{"formula": "FrSnSb", "sg": "P63mc", "xc": "r²SCAN+rVV10", "NN Sn–Sb separation [Å]": 2.93, "NN Fr–Sb separation [Å]": 3.84}
{"formula": "CaLaPd₄", "sg": "F-43m, #216", "xc": "r2SCAN", "shear modulus of elasticity [GPa]": 35.9, "E-modulus [GPa]": 96.9, "Poisson ratio (ν)": 0.35, "ρ [g/cm3]": 8.61, "bulk modulus [GPa]": 109, "universal anisotropy factor AU": 0.58}